{"compound": "ruthenium aluminide", "space_group": "Pm3̄m", "system": "kink in the [11̄1]-oriented step on the (110) surface, unreconstructed, obtained from the kinked (10 7 2̄) surface (d_kink = 12.0 Å, L_terrace = 8.9 Å), the kink variant short of 0.5 Al atoms compared with bulk and terrace stoichiometry", "method": "DFT (PBEsol)", "remark": "may include a rearrangement that the flat terrace's cell can't make", "kink relaxation energy (unrelaxed minus relaxed) [meV]": 226}